At the GW (G0W0@PBE) level, RbCsH2 (space group P4/mmm, no. 123) (+2.4% equibiaxial strain in (110)) shows a computed min. direct gap of 4.785 eV. According to PBEsol, ScLiK2Br6 (space group P4/mbm, no. 127) has a strong-absorption edge at α = 10 × 10⁴ cm⁻¹ of 2.932 eV, an optical reflectivity at a wavelength of 589 nm of 14.14 %, a n at 589 nm of 2.205, an imaginary part of the refractive index at 589 nm of 0.006, a n at 193 nm of 2.329 and an imaginary part of the refractive index at 193 nm of 0.650. At the r2SCAN+D4 level, C2H12Ga2N2 (space group P21/c) (at 0.5 GPa) shows an electron effective mass m* of 1.10 m₀. At the r2SCAN+rVV10 level, AgNaF3 (space group Pm-3m, no. 221) (remark: doubtful: it includes the strain energy of another functional's geometry) shows a ΔE_f of -1.88 eV atom⁻¹.